Simulation summary

formula; space group; case; theory; remark; result
InGaZnO4 in a low-density amorphous state at 5.24 g/cm³; -; O atom (bonded to 1 In, 1 Ga and 1 Zn at 1.80 to 2.11 Å), quenched sample no. 4, free of defects; r²SCAN with semicore states; "such values missed their lab check; a learned potential made the glass"; ¹⁷O quadrupole coupling C_Q (eQV_zz/h) 4.72 MHz
wurtzite-phase GaN (0001) layer between two grounded N-terminated ZrN (111) contacts; -; 8 cation layers, mismatch taken up by straining the rock-salt ZrN, abrupt interfaces, no domain walls; PBEsol with a finer k-mesh on r²SCAN+rVV10 geometries; "the same calculation in HSE06 missed its lab check; carriers spilled into the film in r2SCAN+rVV10, so barriers and fields reflect a pinned band edge, not the interface; in GaN, electron barriers came out too high and hole barriers too low"; "Schottky barrier for electrons Φ_Bn (P away from the contact) -0.55 eV; conduction-band offset from the electrode Fermi level (P toward the interface) 0.55 eV; hole barrier Φ_h at the interface with negative bound polarization charge 2.45 eV; hole Schottky barrier height with polarization pointing toward the interface 1.36 eV"
perovskite SrTiO3:Ge (1 Ge_Ti per 8 f.u.); -; R-3 phase, no external stress; HSE06 on r²SCAN+rVV10 geometries; "not checked against measurements; its symmetry isn't settled"; calculated band gap E_g 3.49 eV
amorphous Al2O3 with 7.2 OH per nm²; -; "HfCl4 adsorbed on a full inhibitor layer of bis(dimethylamino)dimethylsilane (bound by SiMe2(NMe2)2 + H* → SiC4H12N* + C2H7N; 1.8 per nm²), 1.11 nm² cell"; transition-state theory on rev-vdW-DF2//r²SCAN+rVV10; "not checked against measurements; one patch of a glass that a learned potential made; the slab has a lower form; with estimated vibrations"; "Arrhenius activation energy of molecular desorption at 250 °C 0.92 eV; log10 of the molecular desorption rate constant in s⁻¹ at 150 °C 7.8; log10 of the molecular desorption rate constant in s⁻¹ at 250 °C 9.9; log10 of the molecular desorption rate constant in s⁻¹ at 350 °C 11.3"
F2 adsorbed on the clean RuAl(110) surface; -; coverage 1.00 per nm², reacted: split into 2 × F (on Al and Ru), 1 F-F bond opened; r²SCAN+rVV10; -; non-local van der Waals contribution to the adsorption energy -0.14 eV
reaction Ni(tmeda)Cl2* → Ni(CH3N(CH3)CH2CHN(CH3)CH3)Cl2* + H* on Al/Ni-terminated NiAl(110) precovered with 12.2 Al per nm²; -; 1.64 nm² cell, tmeda: tetramethylethylenediamine; harmonic transition-state theory on rev-vdW-DF2; "this method missed its lab check on clean surfaces' barriers; the surface itself rearranges; only an estimate, as no saddle converged; may be too fast, as any rise to the separated fragments isn't counted"; common logarithm of the reaction probability per molecule striking the surface from the gas at 300 °C 0.0
the gas-phase ion-pair formation e⁻ + BCl2I → BCl2⁺ + I⁻ + e⁻; -; -; r²SCAN-D4//ωB97X-D3(BJ); not checked against measurements; thermochemical threshold at 0 K 7.77 eV
bixbyite indium(III) oxide; Ia-3; indium-site lead (Pb_In), minimum-energy configuration at every charge state; r2SCAN meta-GGA; not checked against measurements; "minimum eigenvalue of the elastic dipole tensor P(q = +1), electron chemical potential at the VBM (positive for a defect that expands the host) 3.4 eV; intermediate principal value of the elastic dipole tensor (positive = expansive) for charge state +1, Fermi level at the VBM 3.6 eV; most positive principal value of the elastic dipole tensor for charge state +1, Fermi level pinned at the VBM (positive for an expansive defect) 4.0 eV"
Ru(PhEt)(chd) adsorbed on Ru(0001); -; PhEt: ethylbenzene, chd: 1,3-cyclohexadiene; optB88-vdW//rev-vdW-DF2; the same calculation in rev-vdW-DF2 missed its lab check on binding energies; "Gibbs free energy change on adsorption (harmonic) at 200 °C and 10 Pa -0.51 eV; Gibbs free energy change on adsorption (harmonic) at 300 °C and 10 Pa -0.22 eV; Gibbs free energy change on adsorption (harmonic) at 400 °C and 10 Pa 0.07 eV"
the aqueous cleavage of the Si-O bond of Si(OH)2-O in the ring Si(OH)2O(SiH2O)3 (a cluster model of SiO2) by water (helped by H3PO4); -; 3 further explicit waters, etchant at 1 mol/L, associative path; PBE0-D3(BJ)/SMD//B3LYP-D4; "this method missed its lab check; the change with temperature is unreliable"; "log10 of the per-bond transition state theory rate in s⁻¹ at 80 °C in 1 M etchant -3.1; log10 of the per-bond transition state theory rate in s⁻¹ at 160 °C in 1 M etchant -2.4"
the reaction Ta(NH)F* → Ta(HF)N* on N-terminated ε-TaN(10-11); -; -; harmonic transition-state theory on optB88-vdW//rev-vdW-DF2; "the same calculation in rev-vdW-DF2 missed its lab check on barriers; no saddle, and the path may rise further"; "log10 k_fwd (s⁻¹) at 200 °C -19.6; log10 k_fwd (s⁻¹) at 300 °C -13.7; log10 k_fwd (s⁻¹) at 400 °C -9.6"
surface step CH2CHC(O)CHCHCHC* + O* → CH2CHC(O)CHCCHC* + OH* on the (111) face of rhodium; -; -; rev-vdW-DF2; this method missed its lab check; activation barrier from reactants adsorbed at infinite separation 1.58 eV